DFT results

Ge3N4 (I-43d), neutral Ge self-interstitial, supercell of 28 atoms / HSE06@PBE / calculated largest energy gap near the Fermi level 1.800 eV / calculated energy gap between occupied and unoccupied states 1.800 eV
InAl2Sb3 (I-4m2), neutral In vacancy, 30-atom cell / PBEsol / calculated largest energy gap near the Fermi level 0.637 eV / calculated energy gap between occupied and unoccupied states 0.000 eV
Hf2Si3C5 (Cm), V substituting for Hf (site 1 of 2), 1 in 6 / HSE06 / calculated largest energy gap near the Fermi level 0.269 eV / calculated energy gap between occupied and unoccupied states 0.000 eV / cell spin magnetic moment 1 Bohr magnetons / maximum spin magnetic moment on a single atom 0.582 Bohr magnetons
Sr2ZrSnO6 (I4/m), Sr-site La, on 1 of 6 sublattice sites / PBE / calculated largest energy gap near the Fermi level 3.503 eV / calculated energy gap between occupied and unoccupied states 0.000 eV